First-principles data

Q: What does PBE give for calcium zirconium trioxide (CaZrO<sub>3</sub>) in #156 (under biaxial strain of -2% in the (0001) plane)?
A: The strain-induced change in total energy is 10.40 meV atom⁻¹ and the direction-averaged in-plane stress σ<sub>ip</sub> (positive for tension) is -6.611 GPa.

Task: estimate the rigid-ion Morse (force field) result for SnGeSi<sub>2</sub>O<sub>8</sub> in #35 (under biaxial strain of -1% in the (001) plane).
Answer: strain-induced change in total energy 2.876 meV atom⁻¹ and direction-averaged in-plane stress σ<sub>ip</sub> (positive for tension) -4.966 GPa